According to r²SCAN, Pd [Fm-3m] (in shear on (111) along [1-10], other stresses relaxed) (remark: a lower, probably false magnetic state was set aside) has a distance between the Pd-Pd neighbours that the load stretches most (at 0% shear strain) of 2.765 Å, a distance between the Pd-Pd neighbours that the load stretches most (at 1.4% shear strain) of 2.779 Å, a distance between the Pd-Pd neighbours that the load stretches most (at 3.5% shear strain) of 2.805 Å, a distance between the Pd-Pd neighbours that the load stretches most (at 7% shear strain) of 2.852 Å, a distance between the Pd-Pd neighbours that the load stretches most (at 7.9% shear strain) of 2.864 Å and a distance between the Pd-Pd neighbours that the load stretches most (at 8.8% shear strain) of 2.876 Å.